| formula | system | functional | remark | result |
|---|---|---|---|---|
| amorphous Ta2O5 surface with an OH density of 4.7 nm⁻² | bis(dimethylamino)dimethylsilane adsorbed, simulation cell cross-section 1.27 nm² | r2SCAN+rVV10 | one patch of a glass that a learned potential made; the slab has a lower form | shortest N–H distance between the molecule and the surface (N in the molecule, H in the surface) 1.47 Å; maximum relative elongation of the molecule's Si–N bonds on adsorption 4 %; q_Bader of the adsorbed molecule 0.20 e |
| Ru(0001) (clean surface) | reaction Hf(NEtMe)4 → Hf(NEtMe)3* + NEtMe* (Hf(NEtMe)4 = tetrakis(ethylmethylamido)hafnium) at a full inhibitor layer of ethanol (bound by EtOH → C2H5O* + ½ H2; 5.7 per nm²), 1.57 nm² slab cell, gas phase at 10 Pa | transition-state theory on r2SCAN+rVV10 | not checked against measurements; a product has no bond to the surface, and might desorb; an unconfirmed saddle; includes a rearrangement of the surface; the inhibitors move aside, over an unknown barrier; with estimated vibrations | log10 of the net rate per site in s⁻¹ at 150 °C, for this reaction in the absence of competing ones -23.5; log10 of the net rate per site in s⁻¹ at 250 °C, for this reaction in the absence of competing ones -20.3; log10 of the net rate per site in s⁻¹ at 350 °C, for this reaction in the absence of competing ones -18.1 |